| compound | space group | system | method | formation energy [eV] |
|---|---|---|---|---|
| orthorhombic CCrMoN | Pmm2, no. 25 | neutral Cr vacancy, 32-atom supercell, elemental reference states | GGA-PBE | 2.8 |
| wurtzite aluminum nitride | - | neutral N vacancy, N-rich chemical potentials, 36 atoms per supercell, biaxial ε_∥ = -0.5% in (0001) | MACE-MPA-0 (machine-learned potential) | 5.3 |